DFT results

When a neutral Se-on-Pb antisite in a sheet of PbSnSe2 (36-atom cell, from the pure elements) is calculated with rVV10, the formation energy is 1.2 eV. When a neutral Y-on-Sc antisite in YScAs2O8 (I-4m2) (48-atom cell, from the pure elements) is calculated with r2SCAN+D3(BJ), the formation energy is -1.0 eV. When a neutral Co vacancy defect in HfCoAl5 (P4/mmm) (28-atom cell, from the pure elements) is calculated with DFT-LDA, the formation energy is 2.4 eV. We ran HSE06 hybrid DFT on a neutral W vacancy defect in Ta3W2Mo4 (P-3m1) (36-atom cell, from the pure elements) (remark: doubtful: it includes the strain energy of another functional's geometry) and found that its formation energy is 5.7 eV. When a neutral Au interstitial in Hf4AuZn3 (Pmm2) (32-atom cell, from the pure elements) is calculated with r2SCAN meta-GGA (remark: doubtful: a label or description may not fit the structure that was computed), the formation energy is 0.8 eV. We ran r2SCAN meta-GGA on a neutral Si vacancy defect (next to 9 Mo and 1 Ni) in Mo9NiSi6 (C2) (32-atom cell, from the pure elements) and found that its formation energy is 3.1 eV. When a neutral At-on-Cd antisite in a sheet of CdAt2 (36-atom cell, At-rich) is calculated with r2SCAN meta-GGA, the formation energy is 0.5 eV. When a neutral Pt vacancy (next to 2 Cr, 8 Pt and 2 Sb) in CrPt6Sb (P4/mmm) (32-atom cell, from the pure elements) is calculated with r2SCAN meta-GGA, the formation energy is 0.7 eV. We ran PET-MAD-S 1.6 (machine-learned potential) on a neutral N vacancy in Y2PtN2 (I4/mmm) (25-atom cell, from the pure elements) and found that its formation energy is 2.4 eV. When a neutral Cl vacancy (site 2 of 3) in Hg2AsCl2 (C2/m) (40-atom cell, from the pure elements) is calculated with r2SCAN meta-GGA (remark: doubtful: a label or description may not fit the structure that was computed), the formation energy is 1.9 eV. We ran r2SCAN meta-GGA on a neutral Zn vacancy defect (next to 2 Zn) in Sr3Zn3Al (P-1) (28-atom cell, from the pure elements) and found that its formation energy is 0.7 eV. When a neutral native In interstitial in InGa2B2As5 (Cm) (30-atom cell, from the pure elements) is calculated with MS1 (remark: doubtful: it includes the strain energy of another functional's geometry), the formation energy is 1.7 eV. We ran DFT-LDA on a neutral Co vacancy (12-fold site) in Co9B2Si4 (I-42m) (30-atom cell, from the pure elements) (remark: doubtful: it includes the strain energy of another functional's geometry) and found that its formation energy is 1.6 eV. We ran HSE06 hybrid DFT on a neutral Ge vacancy (site 1 of 3) in Sr2PtZn3Ge4 (P-4m2) (30-atom cell, from the pure elements) (remark: doubtful: it includes the strain energy of another functional's geometry) and found that its formation energy is 0.2 eV. When a neutral Al vacancy defect (site 3 of 3) in TiCo6Al5 (Cmmm) (36-atom cell, from the pure elements) is calculated with r2SCAN meta-GGA, the formation energy is 2.9 eV. When a neutral Sr vacancy in SrCo2Ga3 (Cmcm) (24-atom cell, from the pure elements) is calculated with vdW-DF2 (remark: doubtful: it includes the strain energy of another functional's geometry), the formation energy is 1.3 eV. We ran MACE-MPA-0 (machine-learned potential) on a neutral Mo-on-Ir antisite (next to 12 Ir) in MoIr7 (Fm-3m) (32-atom cell, Ir-rich) and found that its formation energy is -0.3 eV. When a neutral Y vacancy defect (site 2 of 2) in MgY3Pd2CuAl2 (Amm2) (36-atom cell, from the pure elements) is calculated with WC (remark: doubtful: it includes the strain energy of another functional's geometry), the formation energy is 3.4 eV. We ran r2SCAN+D4 on a neutral native Te interstitial in ordered Hg0.5Zn0.5Te (C222) (24-atom cell, from the pure elements) (remark: doubtful: it includes the strain energy of another functional's geometry) and found that its formation energy is 2.0 eV. When a neutral N vacancy in Zr3NO (R-3) (30-atom cell, from the pure elements) is calculated with r2SCAN meta-GGA, the formation energy is 3.7 eV. When a neutral native Cs interstitial in CsB3H3 (Fm-3m) (28-atom cell, from the pure elements) is calculated with WC (remark: doubtful: it includes the strain energy of another functional's geometry), the formation energy is 3.4 eV. When a neutral Ca-on-Hf antisite in CaHfCu4Al2 (P-6m2) (32-atom cell, from the pure elements) is calculated with HSE06 hybrid DFT (remark: doubtful: it includes the strain energy of another functional's geometry), the formation energy is 1.2 eV. When a neutral Ca-on-Pd antisite in Ca3Pd2 (R-3) (30-atom cell, Pd-rich) is calculated with DFT (PBEsol), the formation energy is 3.6 eV. When a neutral Ag-on-Rh antisite (site 2 of 3) in Sr2Rh4AgSn3 (P-4m2) (30-atom cell, from the pure elements) is calculated with SOGGA11 (remark: doubtful: it includes the strain energy of another functional's geometry), the formation energy is 1.2 eV.